Calculated properties

## hexagonal lanthana (space group P3̄m1, No. 164), Ni substitutional on La, charge -1, spin 1, about C3v symmetry, nucleus: La with 7 O at 2.37 to 2.86 Å, 3.94 Å from the atom with the most spin, mean of 6 alike
DD-PBE0 on HSE06 geometries results
remark: hardly checked against measurements for such a metal; the isotropic part lacks core polarization
¹³⁹La Fermi contact hyperfine coupling: 2.68 MHz
anisotropic HF constant b of ¹³⁹La (defined by A∥ = a + 2b): 0.44 MHz